{"formula": "the gas-phase dissociative ionization e⁻ + Hf(NMe2)(OMe) → Hf(NMe2) + OCH3⁺ (rearranged) + 2 e⁻", "xc": "CCSD(T)//ωB97X-D3(BJ)", "remark": "not checked against measurements", "thermochemical threshold at 0 K [eV]": 12.42}
{"formula": "gas-phase reaction e + YI2(OH) → OH⁺ + YI2 + 2e", "xc": "B2GP-PLYP-D3(BJ)//ωB97X-D3(BJ)", "remark": "not checked against measurements", "thermochemical threshold at 0 K [eV]": 18.41}
{"formula": "electron attachment to an isolated MoF2(NH2) molecule with dissociation into neutral MoF2 and the NH2⁻ anion", "xc": "PBE0-D3(BJ)//ωB97X-D3(BJ)", "remark": "not checked against measurements", "thermochemical threshold at 0 K [eV]": 3.16}
{"formula": "O-loss channel forming ReO2(OH)⁻ in DEA to gaseous ReO3(OH)", "xc": "B2GP-PLYP-D3(BJ)//ωB97X-D3(BJ)", "remark": "not checked against measurements", "thermochemical threshold at 0 K [eV]": 4.40}
{"formula": "the gas-phase ion-pair formation e⁻ + SiF2BrI → SiF2Br⁺ + I⁻ + e⁻", "xc": "B2GP-PLYP-D3(BJ)//ωB97X-D3(BJ)", "remark": "not checked against measurements", "thermochemical threshold at 0 K [eV]": 8.67}
{"formula": "dissociative electron capture by gaseous Sn(OH)2 to form the Sn(OH)⁻ anion and neutral OH", "xc": "CCSD(T)//ωB97X-D3(BJ)", "remark": "not checked against measurements", "thermochemical threshold at 0 K [eV]": 3.28}
{"formula": "the gas-phase dissociative ionization e⁻ + ZnCl(NEt2) → ZnCl⁺ + NEt2 + 2 e⁻", "xc": "PBE0-D3(BJ)//ωB97X-D3(BJ)", "remark": "not checked against measurements", "thermochemical threshold at 0 K [eV]": 11.79}
{"formula": "the gas-phase dissociative ionization e⁻ + MoCpF → MoCp + F⁺ + 2 e⁻", "xc": "ωB97M-V//ωB97X-D3(BJ)", "remark": "not checked against measurements", "thermochemical threshold at 0 K [eV]": 23.93}
{"formula": "gas-phase dissociative ionization e⁻ + Rh(allyl)(CO)3 → Rh(allyl)(CO)2⁺ + CO + 2 e⁻", "xc": "B2GP-PLYP-D3(BJ)//ωB97X-D3(BJ)", "remark": "not checked against measurements", "thermochemical threshold at 0 K [eV]": 8.76}
{"formula": "gas-phase dissociative ionization e⁻ + MoO2Et → MoO2⁺ + C2H5 + 2 e⁻", "xc": "B2GP-PLYP-D3(BJ)//ωB97X-D3(BJ)", "remark": "not checked against measurements; spin-contaminated", "thermochemical threshold at 0 K [eV]": 11.73}
{"formula": "dissociative electron attachment to gas-phase AlHI yielding H⁻ and AlI", "xc": "PBE0-D3(BJ)//ωB97X-D3(BJ)", "remark": "not checked against measurements", "thermochemical threshold at 0 K [eV]": 1.02}
{"formula": "AlF2⁺ formation from gas-phase AlF2Cl (e⁻ + AlF2Cl → AlF2⁺ + Cl + 2e⁻)", "xc": "B2GP-PLYP-D3(BJ)//ωB97X-D3(BJ)", "remark": "not checked against measurements", "thermochemical threshold at 0 K [eV]": 13.58}
{"formula": "electron-induced heterolytic dissociation CuCl(CO) → CuCl⁻ + CO⁺ in the gas phase", "xc": "CCSD(T)//ωB97X-D3(BJ)", "remark": "not checked against measurements", "thermochemical threshold at 0 K [eV]": 14.56}
{"formula": "gas-phase dissociative electron attachment e⁻ + MoO2EtCl → MoO2Cl + C2H5⁻", "xc": "CCSD(T)//ωB97X-D3(BJ)", "remark": "not checked against measurements; some of this molecule's thresholds have a large triples correction", "thermochemical threshold at 0 K [eV]": 3.11}
{"formula": "the gas-phase ion-pair formation e⁻ + Si(O)HBr → SiHBr⁺ + O⁻ + e⁻", "xc": "r²SCAN-D4//ωB97X-D3(BJ)", "remark": "not checked against measurements", "thermochemical threshold at 0 K [eV]": 13.45}
{"formula": "O⁻ formation from gaseous RhOF by electron-induced ion-pair dissociation, leaving RhF⁺", "xc": "r²SCAN-D4//ωB97X-D3(BJ)", "remark": "not checked against measurements", "thermochemical threshold at 0 K [eV]": 12.05}